DFT results

Cd1 Li1 Rb1 S2 (space group I-4m2) by r²SCAN+rVV10 => elastic stiffness C11 68.4 GPa, elastic stiffness C12 12.1 GPa, elastic stiffness C13 15.9 GPa, elastic stiffness C33 47.6 GPa, elastic stiffness C44 11.0 GPa, elastic stiffness C66 19.2 GPa
Bi1 C1 Mg1 Y2 (space group P4/mmm) by r2SCAN => elastic stiffness C11 163 GPa, elastic stiffness C12 39.1 GPa, elastic stiffness C13 44.3 GPa, elastic stiffness C33 151 GPa, elastic stiffness C44 62.1 GPa, elastic stiffness C66 47.8 GPa
Hf2 Se6 Zr1 (space group C2/m) by r²SCAN+rVV10 => elastic stiffness C11 40.5 GPa, elastic stiffness C12 16.8 GPa, elastic stiffness C13 37.5 GPa, elastic stiffness C22 120 GPa, elastic stiffness C23 17.0 GPa, elastic stiffness C33 55.9 GPa
NbS2F2 (space group P-1) by r²SCAN+rVV10 => elastic stiffness C45 1.8 GPa, elastic stiffness C46 -2.6 GPa, elastic stiffness C56 -1.4 GPa
Ag1 Ca1 La1 S3 (space group Cmcm) by r2SCAN => elastic stiffness C11 118 GPa, elastic stiffness C12 33.8 GPa, elastic stiffness C13 26.7 GPa, elastic stiffness C22 76.0 GPa, elastic stiffness C23 30.1 GPa, elastic stiffness C33 78.1 GPa
N2 O3 Zr3 (space group Cm) by r2SCAN => elastic stiffness C11 322 GPa, elastic stiffness C12 148 GPa, elastic stiffness C13 96.7 GPa, elastic stiffness C22 296 GPa, elastic stiffness C23 124 GPa, elastic stiffness C33 304 GPa
Pt1 Sc1 Y1 (space group P-62m) by r2SCAN => elastic stiffness C11 133 GPa, elastic stiffness C12 90.4 GPa, elastic stiffness C13 65.9 GPa, elastic stiffness C33 134 GPa, elastic stiffness C44 19.1 GPa
Al1 I2 Pd5 (space group I4/mmm) by r²SCAN+rVV10 => elastic stiffness C11 89.9 GPa, elastic stiffness C12 23.4 GPa, elastic stiffness C13 27.1 GPa, elastic stiffness C33 45.0 GPa, elastic stiffness C44 26.7 GPa, elastic stiffness C66 36.9 GPa
Br2 Co1 O3 Sb2 (space group P-1) by r²SCAN+U+rVV10 => elastic stiffness C24 -0.3 GPa, elastic stiffness C25 1.8 GPa, elastic stiffness C26 -4.6 GPa, elastic stiffness C34 -2.8 GPa, elastic stiffness C35 0.2 GPa, elastic stiffness C36 4.4 GPa
BaSrAuIn (space group Amm2) by r2SCAN => elastic stiffness C44 10.1 GPa, elastic stiffness C55 13.0 GPa, elastic stiffness C66 13.7 GPa
Au1 Cu1 Pt1 Zn1 (space group Pmmm) by r2SCAN => elastic stiffness C11 219 GPa, elastic stiffness C12 150 GPa, elastic stiffness C13 143 GPa, elastic stiffness C22 253 GPa, elastic stiffness C23 158 GPa, elastic stiffness C33 249 GPa
Y3ZrO6 (space group R-3) by r2SCAN => elastic stiffness C11 234 GPa, elastic stiffness C12 87.3 GPa, elastic stiffness C13 127 GPa, elastic stiffness C33 231 GPa, elastic stiffness C44 62.7 GPa, elastic stiffness C14 -1.4 GPa
Mo2 O9 Sr3 Ti1 (space group C2) by r²SCAN+U => elastic stiffness C11 307 GPa, elastic stiffness C12 112 GPa, elastic stiffness C13 129 GPa, elastic stiffness C22 293 GPa, elastic stiffness C23 127 GPa, elastic stiffness C33 289 GPa
Ge1 Mg4 Sn1 (space group R-3m) by r2SCAN => elastic stiffness C11 104 GPa, elastic stiffness C12 24.3 GPa, elastic stiffness C13 21.5 GPa, elastic stiffness C33 110 GPa, elastic stiffness C44 41.6 GPa, elastic stiffness C14 -1.7 GPa
Ca3Ag4Ge4 (space group Immm) by r2SCAN => elastic stiffness C44 40.3 GPa, elastic stiffness C55 32.6 GPa, elastic stiffness C66 44.3 GPa
Ag1 Au2 (space group Immm) by r2SCAN => elastic stiffness C11 189 GPa, elastic stiffness C12 123 GPa, elastic stiffness C13 101 GPa, elastic stiffness C22 158 GPa, elastic stiffness C23 124 GPa, elastic stiffness C33 183 GPa
Co1 Fe1 Ga2 Ir2 Ti2 (space group P-4m2) by r2SCAN => elastic stiffness C11 379 GPa, elastic stiffness C12 117 GPa, elastic stiffness C13 167 GPa, elastic stiffness C33 330 GPa, elastic stiffness C44 133 GPa, elastic stiffness C66 80.7 GPa
Cu4 Mn1 Pt5 (space group Pmma) by r2SCAN (remark: elastically unstable) => elastic stiffness C11 330 GPa, elastic stiffness C12 172 GPa, elastic stiffness C13 110 GPa, elastic stiffness C22 245 GPa, elastic stiffness C23 219 GPa, elastic stiffness C33 263 GPa
Cu4 Hf3 Ni2 (space group P-62m) by r2SCAN => elastic stiffness C11 231 GPa, elastic stiffness C12 117 GPa, elastic stiffness C13 138 GPa, elastic stiffness C33 197 GPa, elastic stiffness C44 70.6 GPa
Cu6 Pd1 Zn1 (space group P-6m2) by r2SCAN => elastic stiffness C11 235 GPa, elastic stiffness C12 139 GPa, elastic stiffness C13 102 GPa, elastic stiffness C33 272 GPa, elastic stiffness C44 41.8 GPa
SrMg2CrN4 (space group Pmn21) by r2SCAN => elastic stiffness C44 30.3 GPa, elastic stiffness C55 66.2 GPa, elastic stiffness C66 67.2 GPa
Ir2 Mg2 Pt1 Y3 Zn1 (space group Amm2) by r2SCAN => elastic stiffness C44 37.7 GPa, elastic stiffness C55 48.5 GPa, elastic stiffness C66 47.8 GPa
Ni3 Se4 Te2 (space group C2/m) by r2SCAN => elastic stiffness C44 34.1 GPa, elastic stiffness C55 44.4 GPa, elastic stiffness C66 42.0 GPa, elastic stiffness C15 13.8 GPa, elastic stiffness C25 -7.6 GPa, elastic stiffness C35 5.2 GPa
O4 Pd1 Te1 (space group Pbcn) by r2SCAN => elastic stiffness C44 74.9 GPa, elastic stiffness C55 79.6 GPa, elastic stiffness C66 118 GPa